DFT results

According to DFT (LDA), YHfCu<sub>2</sub> (P4/mmm, no. 123) (in the unit cell of YHfZn<sub>2</sub>) has a computed energy band gap of 0.00 eV.

According to DFT-HSE06, W<sub>2</sub>Ta (Cmmm, no. 65) has a computed energy band gap of 0.00 eV.